* aqueous cleavage of the Si-O bond of SiF-O at a corner of the cage Si4O6, whose other corners bear H (a cluster model of SiO2) by HF with H3O⁺, with 3 extra water molecules treated explicitly, 1 mol L⁻¹ preassembled etchant, via an associative pathway: LC-ωPBE-D3(BJ)/SMD//B3LYP-D4 (remark: this method missed its lab check; in ωB97M-V/SMD it lies below a neighboring minimum, so is no barrier from that side) Gibbs energy of the second transition state relative to the separated reactants (Si-O breaks and H transfer, 25 °C) 23.5 kJ/mol
* β-Si$_{3}$N$_{4}$, C–P defect pair ($\mathrm{C_{N}}$–$\mathrm{P_{Si}}$), charge 0, on the N site with 3 Si at 1.73 to 1.74 Å, atom: C with 1 P at 1.66 Å and 2 Si at 1.77 to 1.78 Å, part of the defect: DFT-r2SCAN Bader charge of C (ground state) -2.60 e
* one Ga atom replacing one Si atom 0.5 Å under the Si-terminated (112) face of MoSi$_{2}$ in its tetragonal form: rev-vdW-DF2 (remark: this method missed its lab check on pure metals) substitution energy (Ga taken from gaseous GaH3 minus 3/2 H2, Si returned to solid Si) -1.48 eV, segregation energy (from the like site 4.4 Å deep, negative if this site is favored) -0.60 eV
* amorphous indium gallium zinc oxide with an atomic ratio of In:Ga:Zn = 2:3:1, O atom (bonded to 1 In and 2 Ga at 1.85 to 2.12 Å), non-defective cell, melt-quench realization 1: DFT-r2SCAN (remark: such values missed their lab check; a learned potential made the glass) quadrupole coupling C_Q of ¹⁷O 4.63 MHz, field-gradient asymmetry η 0.53
* SiH3(NMe2) adsorbed on 4H-SiC(0001), with one OH on each top Si atom, non-dissociative adsorption, θ = 1.02 nm⁻²: r2SCAN+rVV10 (remark: an idealized termination) deformation energy of the surface 0.12 eV, deformation energy of the adsorbate 0.04 eV, interaction energy of the deformed adsorbate and surface -0.70 eV, nonlocal dispersion term of the adsorption energy -0.32 eV
* gas-phase dissociation Ru(C6H6)(chd)⁺ → Ru(C6H6)⁺ + chd, chd: 1,3-cyclohexadiene: ωB97M-V//ωB97X-D3(BJ) (remark: not checked against measurements) dissociation energy at 0 K 3.37 eV
* free-standing α-Ga$_{2}$O$_{3}$(01$\bar{1}$2) slab (corundum, R$\bar{3}$c) with 3 cation layers, Miller indices referred to a 5.0 × 5.0 × 13.4 Å cell, clean surface: r2SCAN+rVV10 (remark: not checked against measurements) spacing between cation layers 1 and 2 (counted from the face with the higher vacuum level) 2.017 Å, spacing between cation layers 2 and 3 (counted from the face with the higher vacuum level) 1.374 Å
* hydrogen interstitial (H_i) in amorphous In-Zn oxide with In:Zn = 5:1, per-site values, averaged: DFT-HSE06 (remark: a learned potential made the glass; not checked against measurements; the RPA puts such levels lower in energy; some of its traps are shallow in r2SCAN, and may ionise in a larger cell) transition level below conduction band (+1/-1) -1.15 eV, transition level below conduction band (+1/-1, after any downhill hop at each charge) -1.17 eV